Computed values

one Ru atom on a free-standing graphene membrane with a H-terminated nanopore made by removing one six-membered ring, with 6 rim atoms bearing one H each by RPBE on r2SCAN+rVV10 geometries (remark: not checked against measurements; a lower path may be missing; an electronic state is unsure; a trap on the path costs more to leave) => through-sheet diffusion barrier from where the atom lands 0.94 eV
one W atom on free-standing graphene with a single C vacancy, at 6% biaxial tension by rev-vdW-DF2 on r2SCAN+rVV10 geometries (remark: not checked against measurements; leaving the opening costs more) => through-sheet diffusion barrier from where the atom lands 1.71 eV
one Y atom on defect-free freestanding single-layer 1T-HfSe₂ by HSE06+rVV10 on r2SCAN+rVV10 geometries (remark: not checked against measurements; may not be converged; assumes that the spin changes freely) => through-sheet diffusion barrier from where the atom lands 2.74 eV
isolated Au atom on suspended single-layer h-BN containing a hexavacancy (one hexagonal ring removed) by r2SCAN+rVV10 (remark: not checked against measurements; the atom falls into the opening, which then holds it; leaving the opening costs more) => through-sheet diffusion barrier from where the atom lands 0.00 eV